Q: What does r²SCAN give for an O atom (bonded to 2 In and 2 Zn; 3.37 Å from the defect) at an O vacancy (charge +2; the missing O was bonded to 2 In, 1 Ga and 1 Zn; nearest metals In at 2.3 Å, In at 2.3 Å, Zn at 2.5 Å, Ga at 2.9 Å and Ga at 3.2 Å) in amorphous InGaZnO4 (remark: not checked against measurements; a learned potential made the glass; without the cell's charged background, about 0.2 eV higher per unit of positive charge; with the core hole its sign may differ)?
A: The initial-state O 1s core-level binding energy shift relative to the O average in the defect-free film is 0.70 eV and the initial-state O 1s core-level binding energy shift relative to the same atom in the defect-free structure is 0.12 eV.